Simulation summary

Compound & Symmetry & Case & Functional & Remark & Result \\
\hline
HfRb2Br4I2 & C2/m & - & PBEsol & - & frequency of the lowest Γ-point optical mode (negative values denote imaginary frequencies) 18.74 cm⁻¹; orientationally averaged electronic relative permittivity εr,∞ 3.748; direction-averaged n(0) 1.936 \\
Mo8Ta & I4/mmm & +0.75% shear, axes [001] and [100] & r2SCAN & - & frequency of the lowest Γ-point optical mode (negative values denote imaginary frequencies) 126.8 cm⁻¹ \\
InBN2 & P-4m2 & at 1.5 GPa & PBEsol & - & frequency of the lowest Γ-point optical mode (negative values denote imaginary frequencies) 244.3 cm⁻¹ \\
PbBa2F6 & Immm & ε_biax = +1.6% in the (010) plane, all other strains zero & HSE06 & - & frequency of the lowest Γ-point optical mode (negative values denote imaginary frequencies) -58.57 cm⁻¹ \\
rhombohedral aluminum carbide & - & +1.8% shear, axes [0001] and [11-20] & MACE-MPA-0+D3(BJ) (machine-learned potential) & - & frequency of the lowest Γ-point optical mode (negative values denote imaginary frequencies) 162.4 cm⁻¹ \\
ordered Sc0.5In0.5N & R-3m & - & PBEsol & - & frequency of the lowest Γ-point optical mode (negative values denote imaginary frequencies) 133.3 cm⁻¹; orientationally averaged electronic relative permittivity εr,∞ 9.115; direction-averaged n(0) 3.019; Δn (ne − no) -0.080 \\
Hf2Sn & I4/mmm & on the lattice of Ti2Sn & MACE-MPA-0 (machine-learned potential) & - & frequency of the lowest Γ-point optical mode (negative values denote imaginary frequencies) 149.7 cm⁻¹ \\
V2Co3 & Immm & at 12 GPa & HSE06 & doubtful: it relaxed to a cell whose proportions differ from the given one's by over 8% & frequency of the lowest Γ-point optical mode (negative values denote imaginary frequencies) -26.55 cm⁻¹ \\
Sc6As2PS3 & C2/m & - & HSE06 & - & frequency of the lowest Γ-point optical mode (negative values denote imaginary frequencies) 128.1 cm⁻¹ \\
TiZr2N & P63/mmc & - & PET-OMAD-S (machine-learned potential) & - & frequency of the lowest Γ-point optical mode (negative values denote imaginary frequencies) 46.11 cm⁻¹ \\
HgCaCl2 & R-3m & - & r2SCAN & - & frequency of the lowest Γ-point optical mode (negative values denote imaginary frequencies) 17.00 cm⁻¹; orientationally averaged electronic relative permittivity εr,∞ 3.106; direction-averaged n(0) 1.762; Δn (ne − no) -0.130 \\
PtRu & P4/mmm & - & LDA & - & frequency of the lowest Γ-point optical mode (negative values denote imaginary frequencies) 166.7 cm⁻¹ \\